Simulation summary

- Ir_Si defect 4.2 Å beneath the Si-terminated MnP-type RhSi(011) surface, unit cell with b < a < c: rev-vdW-DF2 Ir z-coordinate relative to the top atoms of the clean slab (positive towards vacuum) -4.18 Å, displacement Δr of Ir from its nominal lattice site 0.26 Å, Ir–Si NN distance 2.38 Å, Ir–Rh NN distance 2.57 Å, AIM atomic charge q_Ir -0.69 e, largest host-lattice atomic displacement u_max 0.34 Å